Relaxed structures from a DFT study of W(NtBu)2(NMe2)2 adsorbed on bare Al(111)

They can include metastable forms and reference structures, such as a clean host or a free molecule. Learned potentials proposed many of the starting structures, and made any amorphous part.

A slab (Al84C12H30N4W), relaxed in r2SCAN+rVV10 with the first 42 atoms held:
131
Lattice="12.924 0 0 -6.462 11.1925 0 0 0 31" pbc="T T F"
Al 8.616 0 5
Al 11.385 0.533 5
Al 1.231 1.066 5
Al 4 1.599 5
Al 6.77 2.132 5
Al 9.539 2.665 5
Al -0.615 3.198 5
Al 2.154 3.731 5
Al 4.923 4.264 5
Al 7.693 4.797 5
Al -2.462 5.33 5
Al 0.308 5.863 5
Al 3.077 6.396 5
Al 5.847 6.929 5
Al -4.308 7.462 5
Al -1.539 7.995 5
Al 1.231 8.528 5
Al 4 9.061 5
Al 6.77 9.594 5
Al -3.385 10.127 5
Al -0.615 10.66 5
Al 4.308 0 7.303
Al 7.077 0.533 7.303
Al 9.847 1.066 7.303
Al -0.308 1.599 7.303
Al 2.462 2.132 7.303
Al 5.231 2.665 7.303
Al 8.001 3.198 7.303
Al -2.154 3.731 7.303
Al 0.615 4.264 7.303
Al 3.385 4.797 7.303
Al 6.154 5.33 7.303
Al 8.924 5.863 7.303
Al -1.231 6.396 7.303
Al 1.539 6.929 7.303
Al 4.308 7.462 7.303
Al 7.077 7.995 7.303
Al -3.077 8.528 7.303
Al -0.308 9.061 7.303
Al 2.462 9.594 7.303
Al 5.231 10.127 7.303
Al -4.923 10.66 7.303
Al 0.007 0.022 9.589
Al 2.773 0.547 9.608
Al 5.544 1.083 9.605
Al 8.331 1.638 9.617
Al 11.057 2.192 9.637
Al 0.901 2.669 9.593
Al 3.704 3.202 9.582
Al 6.462 3.738 9.597
Al 9.248 4.256 9.612
Al 1.816 5.354 9.583
Al 4.614 5.87 9.597
Al 7.376 6.409 9.577
Al -2.773 6.939 9.572
Al -0.001 7.448 9.609
Al 2.764 8.014 9.598
Al 5.535 8.547 9.603
Al -4.62 9.084 9.595
Al -1.851 9.621 9.598
Al 0.912 10.146 9.593
Al 3.683 10.678 9.582
Al -0.902 4.822 9.7
Al 11.38 0.541 11.831
Al 2.139 3.739 11.818
Al 8.6 0.013 11.888
Al 1.237 1.065 11.928
Al 3.999 1.618 11.942
Al 6.776 2.147 11.912
Al 4.909 4.274 11.921
Al 7.676 4.802 11.877
Al -2.522 5.379 11.914
Al 3.04 6.407 11.888
Al 5.814 6.935 11.918
Al 8.581 7.495 11.862
Al -1.559 8.007 11.874
Al 1.212 8.521 11.896
Al 3.988 9.071 11.919
Al 6.751 9.608 11.94
Al -3.395 10.141 11.931
Al -0.632 10.674 11.931
Al -0.624 3.202 12.039
Al 9.561 2.692 12.39
Al 0.235 5.824 12.372
N 9.849 2.723 14.402
N 0.145 5.562 14.382
H 11.408 1.276 14.495
H 1.404 3.85 14.488
H 7.713 6.73 14.546
H 9.763 0.605 14.586
H 2.257 5.409 14.577
H 8.047 3.784 14.719
H -0.702 7.478 14.688
W -1.664 4.369 14.783
H -3.116 8.272 14.794
C 10.404 1.441 14.891
C 1.352 4.867 14.88
H 1.052 7.393 14.944
H 7.931 2.035 14.982
C 8.569 2.917 15.119
N -2.82 5.658 15.138
C 0.102 6.863 15.087
C 7.843 6.459 15.596
H 7.429 5.463 15.751
C -3.117 7.972 15.845
H 10.467 1.457 15.98
H 1.324 4.812 15.968
C -3.603 6.524 15.997
H 8.742 3.062 16.191
H -0.058 6.715 16.161
H 7.272 7.164 16.203
H -2.112 8.095 16.249
N -1.038 3.672 16.273
H -3.789 8.638 16.39
H 1.201 2.303 16.747
H -0.166 1.186 16.815
C 0.341 1.994 17.343
C -3.455 6.084 17.456
C -0.612 3.178 17.56
H 9.078 5.074 17.588
H -2.406 6.092 17.752
H 10.543 1.938 17.883
H 1.042 4.576 17.867
H 8.914 6.76 18.11
H 0.699 1.613 18.303
C 0.108 4.285 18.346
C 11.096 2.732 18.384
H -0.526 5.167 18.439
H 10.422 3.571 18.555
H 0.344 3.923 19.349
H 11.431 2.352 19.352

A slab (Al84C12H30N4W), relaxed in r2SCAN+rVV10 with the first 42 atoms held:
131
Lattice="12.924 0 0 -6.462 11.1925 0 0 0 31" pbc="T T F"
Al 8.616 0 5
Al 11.385 0.533 5
Al 1.231 1.066 5
Al 4 1.599 5
Al 6.77 2.132 5
Al 9.539 2.665 5
Al -0.615 3.198 5
Al 2.154 3.731 5
Al 4.923 4.264 5
Al 7.693 4.797 5
Al -2.462 5.33 5
Al 0.308 5.863 5
Al 3.077 6.396 5
Al 5.847 6.929 5
Al -4.308 7.462 5
Al -1.539 7.995 5
Al 1.231 8.528 5
Al 4 9.061 5
Al 6.77 9.594 5
Al -3.385 10.127 5
Al -0.615 10.66 5
Al 4.308 0 7.303
Al 7.077 0.533 7.303
Al 9.847 1.066 7.303
Al -0.308 1.599 7.303
Al 2.462 2.132 7.303
Al 5.231 2.665 7.303
Al 8.001 3.198 7.303
Al -2.154 3.731 7.303
Al 0.615 4.264 7.303
Al 3.385 4.797 7.303
Al 6.154 5.33 7.303
Al 8.924 5.863 7.303
Al -1.231 6.396 7.303
Al 1.539 6.929 7.303
Al 4.308 7.462 7.303
Al 7.077 7.995 7.303
Al -3.077 8.528 7.303
Al -0.308 9.061 7.303
Al 2.462 9.594 7.303
Al 5.231 10.127 7.303
Al -4.923 10.66 7.303
Al 12.911 0.015 9.611
Al 2.757 0.537 9.594
Al 5.557 1.093 9.589
Al 11.037 2.14 9.6
Al 0.926 2.668 9.586
Al 3.689 3.208 9.589
Al 6.463 3.721 9.596
Al 9.229 4.237 9.588
Al -0.924 4.812 9.573
Al 1.847 5.338 9.6
Al 4.615 5.871 9.607
Al 7.369 6.424 9.595
Al -2.793 6.948 9.58
Al -0.015 7.472 9.574
Al 2.766 8.003 9.582
Al 5.538 8.551 9.6
Al -4.637 9.084 9.613
Al -1.867 9.601 9.585
Al 0.947 10.168 9.586
Al 3.665 10.695 9.606
Al 8.338 1.599 9.782
Al -0.649 3.211 11.83
Al -2.472 5.361 11.827
Al 1.204 8.51 11.829
Al -0.642 10.681 11.836
Al 11.284 0.571 11.937
Al 1.191 1.08 11.931
Al 3.982 1.616 11.874
Al 2.131 3.739 11.928
Al 4.912 4.264 11.913
Al 7.669 4.807 11.857
Al 0.299 5.873 11.902
Al 3.071 6.393 11.93
Al 8.576 7.488 11.923
Al -1.575 8.005 11.895
Al 3.967 9.079 11.858
Al 6.726 9.623 11.947
Al -3.411 10.144 11.936
Al 5.818 6.945 11.95
Al 6.787 2.129 12.054
Al 9.503 2.727 12.522
Al 2.066 11.148 12.554
N 9.693 3.163 14.529
H 4.32 2.104 14.648
H -1.24 3.88 14.554
H 2.904 8.84 14.591
H -0.244 10.618 14.636
N 1.871 10.685 14.558
H 11.537 2.115 14.688
H 8.136 4.594 14.673
H 9.779 5.272 14.673
H 0.555 9.034 14.721
H 3.945 10.268 14.764
C 11.092 3.065 14.99
H 5.509 4.33 15.024
C 9.155 4.443 15.028
C 2.98 9.838 15.04
C 0.614 10.082 15.041
W 8.541 1.507 15.16
N 6.901 2.108 15.398
H 4.611 0.743 15.743
C 4.511 1.829 15.687
H -1.793 3.14 16.08
C 5.615 4.044 16.073
H 9.155 4.454 16.125
H 2.935 9.746 16.128
H 0.572 10.118 16.137
C 5.774 2.525 16.202
H 3.648 2.129 16.285
H 6.483 4.559 16.489
H 4.724 4.373 16.611
N 9.368 1.217 16.687
H 11.991 1.137 17.246
H 4.88 10.686 17.299
C 6.011 2.142 17.664
C 11.369 0.45 17.822
H 6.103 1.058 17.759
C 9.952 1.016 17.986
H 6.929 2.6 18.032
H 10.638 3.071 18.193
H 5.176 2.477 18.282
H 2.557 10.266 18.27
C 10.013 2.356 18.731
C 9.087 0.033 18.785
H 11.834 0.299 18.799
H 9.015 2.782 18.838
H 8.08 0.429 18.914
H 10.439 2.212 19.726
H 3.064 11.055 19.77

A slab (Al84C12H30N4W), relaxed in rev-vdW-DF2 with the first 42 atoms held:
131
Lattice="13.0959 0 0 -6.548 11.3414 0 0 0 31.4123" pbc="T T F"
Al 8.731 0 5.066
Al 11.536 0.54 5.066
Al 1.247 1.08 5.066
Al 4.053 1.62 5.066
Al 6.86 2.16 5.066
Al 9.666 2.7 5.066
Al -0.623 3.24 5.066
Al 2.183 3.781 5.066
Al 4.989 4.321 5.066
Al 7.795 4.861 5.066
Al -2.495 5.401 5.066
Al 0.312 5.941 5.066
Al 3.118 6.481 5.066
Al 5.925 7.021 5.066
Al -4.365 7.561 5.066
Al -1.56 8.101 5.066
Al 1.247 8.641 5.066
Al 4.053 9.181 5.066
Al 6.86 9.722 5.066
Al -3.43 10.262 5.066
Al -0.623 10.802 5.066
Al 4.365 0 7.4
Al 7.171 0.54 7.4
Al 9.978 1.08 7.4
Al -0.312 1.62 7.4
Al 2.495 2.16 7.4
Al 5.301 2.7 7.4
Al 8.107 3.24 7.4
Al -2.183 3.781 7.4
Al 0.623 4.321 7.4
Al 3.43 4.861 7.4
Al 6.236 5.401 7.4
Al 9.043 5.941 7.4
Al -1.247 6.481 7.4
Al 1.56 7.021 7.4
Al 4.365 7.561 7.4
Al 7.171 8.101 7.4
Al -3.118 8.641 7.4
Al -0.312 9.181 7.4
Al 2.495 9.722 7.4
Al 5.301 10.262 7.4
Al -4.989 10.802 7.4
Al 0.021 0.021 9.71
Al 2.822 0.555 9.73
Al 5.632 1.094 9.722
Al 8.462 1.662 9.729
Al 0.92 2.698 9.711
Al 3.773 3.238 9.698
Al 6.565 3.786 9.715
Al 9.389 4.314 9.724
Al 1.849 5.424 9.693
Al 4.688 5.948 9.718
Al 7.481 6.497 9.695
Al -2.795 7.027 9.687
Al 0.011 7.541 9.718
Al 2.814 8.118 9.722
Al 5.618 8.662 9.73
Al -4.672 9.205 9.713
Al -1.864 9.752 9.713
Al 0.936 10.278 9.71
Al 3.744 10.819 9.7
Al 11.22 2.232 9.762
Al -0.897 4.882 9.846
Al 2.177 3.78 11.944
Al 8.73 0.006 12.029
Al 11.543 0.542 11.968
Al 7.792 4.851 12.017
Al 3.083 6.473 12.034
Al 8.701 7.579 11.999
Al -1.556 8.098 12.01
Al 1.236 8.61 12.04
Al 1.268 1.069 12.083
Al 4.071 1.629 12.098
Al 6.892 2.165 12.051
Al 4.985 4.32 12.072
Al -2.553 5.445 12.074
Al 5.899 7.014 12.079
Al 4.05 9.179 12.078
Al 6.851 9.726 12.101
Al -3.421 10.262 12.075
Al -0.619 10.802 12.082
Al -0.619 3.222 12.232
Al 9.712 2.723 12.541
Al 0.237 5.864 12.527
N 0.162 5.582 14.549
H 11.541 1.277 14.641
N 9.995 2.751 14.566
H 1.413 3.849 14.618
H 9.875 0.623 14.721
H 2.287 5.413 14.704
H -3.354 8.273 14.702
H 7.782 6.502 14.775
H -0.657 7.522 14.833
H 8.192 3.84 14.859
W -1.665 4.391 14.941
C 10.532 1.453 15.042
C 1.376 4.871 15.023
H 8.051 2.078 15.116
H 1.107 7.411 15.095
C 0.141 6.893 15.245
C 8.703 2.96 15.267
N -2.813 5.713 15.274
C 8.007 6.408 15.849
C -3.224 8.074 15.777
H 10.591 1.45 16.14
H 1.372 4.809 16.121
C -3.586 6.615 16.113
H -2.187 8.306 16.054
H 7.672 5.421 16.196
H -0.022 6.762 16.33
H -3.888 8.755 16.333
H 8.86 3.1 16.351
N -1.044 3.688 16.443
H 7.431 7.175 16.388
H -0.08 1.229 16.947
H 1.263 2.396 16.949
C 0.388 2.046 17.515
C -3.282 6.343 17.595
C -0.613 3.196 17.733
H -2.215 6.5 17.804
H 9.554 5.307 17.856
H 0.957 4.702 18.035
H 10.784 1.841 18.05
H -3.868 7.022 18.233
H 0.733 1.647 18.482
C 11.272 2.692 18.542
C 0.055 4.329 18.537
H 10.532 3.494 18.67
H -0.641 5.167 18.675
H 11.604 2.363 19.538
H 0.35 3.954 19.528

A slab (Al84C12H30N4W), relaxed in vdW-DF2 with the first 42 atoms held:
131
Lattice="13.2549 0 0 -6.6274 11.4791 0 0 0 31.7936" pbc="T T F"
Al 8.837 0 5.128
Al 11.677 0.547 5.128
Al 1.263 1.093 5.128
Al 4.102 1.64 5.128
Al 6.943 2.187 5.128
Al 9.783 2.733 5.128
Al -0.631 3.28 5.128
Al 2.209 3.826 5.128
Al 5.049 4.373 5.128
Al 7.89 4.92 5.128
Al -2.525 5.466 5.128
Al 0.316 6.013 5.128
Al 3.156 6.56 5.128
Al 5.997 7.106 5.128
Al -4.418 7.653 5.128
Al -1.578 8.2 5.128
Al 1.263 8.746 5.128
Al 4.102 9.293 5.128
Al 6.943 9.84 5.128
Al -3.472 10.386 5.128
Al -0.631 10.933 5.128
Al 4.418 0 7.49
Al 7.258 0.547 7.49
Al 10.099 1.093 7.49
Al -0.316 1.64 7.49
Al 2.525 2.187 7.49
Al 5.365 2.733 7.49
Al 8.206 3.28 7.49
Al -2.209 3.826 7.49
Al 0.631 4.373 7.49
Al 3.472 4.92 7.49
Al 6.312 5.466 7.49
Al 9.153 6.013 7.49
Al -1.262 6.56 7.49
Al 1.578 7.106 7.49
Al 4.418 7.653 7.49
Al 7.258 8.2 7.49
Al -3.156 8.746 7.49
Al -0.316 9.293 7.49
Al 2.525 9.84 7.49
Al 5.365 10.386 7.49
Al -5.049 10.933 7.49
Al 0.034 0.029 9.822
Al 2.864 0.567 9.842
Al 5.709 1.105 9.828
Al 8.574 1.671 9.824
Al 11.371 2.256 9.831
Al 0.929 2.74 9.831
Al 3.83 3.276 9.814
Al 6.658 3.826 9.832
Al 9.508 4.362 9.803
Al 1.87 5.49 9.788
Al 4.755 6.021 9.825
Al 7.58 6.577 9.802
Al -2.812 7.1 9.801
Al 0.011 7.62 9.815
Al 2.852 8.21 9.836
Al 5.692 8.773 9.841
Al -4.722 9.32 9.823
Al -1.885 9.866 9.822
Al 0.951 10.391 9.812
Al 3.793 10.946 9.813
Al -0.903 4.91 9.975
Al 11.687 0.592 12.088
Al 2.169 3.866 12.092
Al 8.828 7.65 12.127
Al -1.561 8.163 12.15
Al 8.848 0.001 12.158
Al 1.286 1.106 12.223
Al 4.125 1.657 12.237
Al 7.008 2.177 12.188
Al 5.047 4.367 12.206
Al 7.913 4.88 12.152
Al -2.572 5.446 12.205
Al 3.113 6.547 12.173
Al 5.981 7.086 12.213
Al 1.245 8.691 12.172
Al 4.111 9.296 12.216
Al 6.939 9.851 12.236
Al -3.454 10.377 12.217
Al -0.621 10.921 12.207
Al -0.647 3.297 12.511
Al 9.856 2.723 12.89
Al 0.202 5.936 12.895
N 10.129 2.714 14.936
N 0.149 5.705 14.94
H 11.7 1.25 14.996
H 1.486 4.027 15.03
H 10.059 0.571 15.064
H 2.289 5.611 15.101
H 7.858 6.485 15.079
H -3.448 8.289 15.062
H -0.739 7.627 15.219
H 8.286 3.746 15.254
C 10.698 1.397 15.398
W -1.68 4.418 15.357
C 1.412 5.039 15.425
H 8.189 1.992 15.486
H 1.017 7.591 15.467
C 8.811 2.88 15.647
C 0.081 7.043 15.628
N -2.881 5.727 15.673
C -3.361 8.108 16.135
C 8.042 6.393 16.151
H 10.755 1.375 16.487
H 1.414 4.987 16.515
H 7.719 5.404 16.479
C -3.713 6.634 16.479
H -2.347 8.357 16.45
H 8.961 3.009 16.725
H -0.068 6.921 16.707
H 7.431 7.138 16.668
H -4.052 8.779 16.652
N -1.017 3.692 16.854
H 0.02 1.278 17.492
H 1.314 2.482 17.504
C 0.437 2.121 18.046
C -3.468 6.385 17.99
C -0.618 3.253 18.189
H -2.421 6.564 18.244
H 9.536 5.356 18.256
H 10.963 1.856 18.472
H 0.888 4.825 18.496
H 9.166 7.058 18.589
H 0.757 1.768 19.03
C 11.398 2.725 18.966
H 10.634 3.5 19.042
C -0.012 4.445 18.981
H -0.734 5.26 19.061
H 11.693 2.428 19.976
H 0.258 4.121 19.99
